Compound & Case & Theory & Remark & Et − Ev (0/-1), a-InGaZnO4 [eV] \\
\hline
interstitial H near the interface of amorphous SiO2 on amorphous InGaZnO4 (model 2) & 0.4 Å into the amorphous SiO2 from interface 2, bonded to 1 O at charge +1, bonded to 1 Zn at charge -1 & HISS & one site in one model; a metastable level in HSE06; the H stays a proton, with its electrons on the stack's own atoms; its depth differs with its charge; the same calculation in HSE06 missed its lab check & 2.47 \\